Computed values

Boltzmann equation in r2SCAN gives tetragonal Al₂S₃ a coherence fraction κC/(κP + κC) at 300 K from r2SCAN BTE calculations of 10.06 %, a max/min LTC anisotropy at 300 K (DFT-r2SCAN + BTE) of 1.06, a smallest principal value of the lattice thermal conductivity tensor at 300 K from the Boltzmann transport equation with r²SCAN of 5.83 W/m-K, an average phonon broadening relative to mode frequency at 300 K from the BTE with the r2SCAN functional of 1.52 % and a lattice thermal conductivity (κxx + κyy + κzz)/3 at 300 K in r2SCAN of 6 W/m-K.
phonons at Γ and the response to a field (r2SCAN) gives Cu3Au3Nb2Te8 in R3m (temperature: 600, bands: hse06, carriers: holes, doping: 19) a DC dielectric constant specified in the AMSET settings of 10.0 and an effective polar phonon energy of 13 meV.
Boltzmann equation in PET-OMat, on a structure that the potential relaxed and DFT didn't gives MgMnO3 in R-3 (temperature: 300) (remark: without scattering by spins) a κ_lat along the b axis at 300 K from the phonon Boltzmann equation with a machine-learned potential of 19.65 W/m-K and a lattice thermal conductivity κL in the c direction at 300 K from the phonon BTE with a machine learning interatomic potential of 14.37 W/m-K.
HSE06 without dispersion (on r2SCAN+D3's structures) gives GaTeBr in Pnnm (scheme: MBD-FI, parts: layers) a HSE06 interlayer binding energy without van der Waals correction of -1.4 meV Å⁻².
r2SCAN gives Ca₆GeO₈ in No. 225 a volume of 13.8 Å³/atom.
r2SCAN+rVV10 predicts that AgRh2Ir3Sb4Te2Se6 in P-1 has a magnetic moment of 0.00 μB/atom.
r2SCAN predicts that AlTi₃Si₃O₁₂N in No. 146 (temperature: 300) has a lattice thermal conductivity κL in the c direction at 300 K from the phonon BTE with the r2SCAN functional of 9.97 W/m-K.
HSE06 predicts that TlLuO₂ in No. 166 has a computed smallest direct gap of 2.15 eV and a computed Eg^SOC of 1.79 eV.
r2SCAN gives Zr₂RuRh₅B in No. 107 a magnetic moment of 0.00 μB/atom.
Measurements on Al2O3 (phase not stated) find a thermal conductivity of 40 W/(m K) (single crystal, 300 K). Boltzmann equation in the hybrid HSE06 predicts that theta-Al₂O₃ in No. 12 (temperature: 300, grain: 1) has a HSE06-BTE ⟨κl⟩ at 300 K of 36.59 W/m-K, a lattice thermal conductivity along the least conductive direction at 300 K (BTE, HSE06) of 27.30 W/m-K, a κL,max/κL,min at 300 K (HSE06, BTE) of 1.75, a mode-averaged relative phonon linewidth ⟨Γ/ω⟩ (HSE06 + BTE, 300 K) of 0.74 %, a HSE06 BTE fraction of phonon thermal conductivity arising from intermode tunneling at 300 K of 1.23 % and a HSE06 mean phonon thermal conductivity κph from the Boltzmann transport equation at 300 K and 1 nm grain size of 2.59 W/m-K.
r2SCAN gives HfSnS₃(0001) surface in No. 148 an IP of 4.85 eV.
Meep, on r2SCAN with the gap of HSE06 predicts that YTaOsPtSb₂ in No. 31 has an extinction ratio of the wire grid at 365 nm of 59.0 dB and a transmittance of the wire-grid polariser at a wavelength of 365 nm of 59 %.
AMSET without the carriers' screening of phonons (r2SCAN's bands fitted to HSE06's, with spin-orbit coupling) gives InAlSb₂ in No. 122 (temperature: 300, bands: hse06, carriers: electrons, doping: 19) a ratio of POP to total scattering rate for electrons in the pristine crystal at T = 300 K of 90 %, an electron POP scattering rate at 300 K (undoped crystal) of 4.3 per ps and an AMSET thermopower at n = 10¹⁹ cm⁻³ and T = 300 K of -141 μV/K.
the Bethe-Salpeter equation for an X-ray absorption spectrum (on r2SCAN's bands) gives Rb₃LiBr₄ in No. 129 a X-ray absorption cross section at the first maximum of the lithium K edge from the Bethe–Salpeter equation of 15.3 Mb.
Boltzmann equation in r2SCAN+U gives ZnNi₃O₄ in No. 221 (temperature: 300) a mean phonon Γ/ω at 300 K (r2SCAN+U BTE) of 2.00 % and a relative contribution of phonon coherences to the lattice thermal conductivity at 300 K (BTE, r2SCAN+U) of 2.00 %.
When Be3N2 (Ia-3) is measured, the formation enthalpy is -589.9 kJ/mol, or -1.223 eV/atom (298 K). r2SCAN+rVV10 predicts that Be₃N₂ in No. 160 has a formation energy of -1.21 eV/atom.